formula & system & functional & remark & result \\
\hline
gaseous Fe(PF3)3 & name: tris(trifluorophosphine)iron & binary-encounter-Bethe (BEB) theory on Hartree-Fock orbitals with an ωB97M-V threshold & not checked against measurements; Hartree-Fock's electronic state may differ from DFT's & Maxwellian electron-impact ionization rate coefficient at Te = 2 eV 2.5e-16 m³/s; Maxwellian electron-impact ionization rate coefficient at Te = 3 eV 1.7e-15 m³/s; Maxwellian electron-impact ionization rate coefficient at Te = 5 eV 1.1e-14 m³/s; Maxwellian electron-impact ionization rate coefficient at Te = 10 eV 7.4e-14 m³/s \\
O⁺ fragment ion production via e⁻ + Ta(O)H₂ → TaH₂ + O⁺ + 2e⁻ in the gas phase & - & CCSD(T)//ωB97X-D3(BJ) & not checked against measurements; a large triples correction; a ground state's spin is unsure & reaction threshold energy from thermochemistry at 0 K 22.11 eV \\